[DFT-r2SCAN] an O vacancy holding one H in amorphous In-Sn oxide (In:Sn = 1:1), mean over sites, Fermi level at the conduction band minimum, against ½O2 and ½H2 (remark: a learned potential made the glass; not checked against measurements): energy required to form the defect in charge state +1 = 2.71 eV
[HSE06 on r2SCAN+rVV10 geometries] anatase TiO2 with 1 Al for Ti and 1 V for Ti in 16 formula units, lowest arrangement found, stress-free, space group Pm (remark: not checked against measurements): calculated band gap Eg = 3.36 eV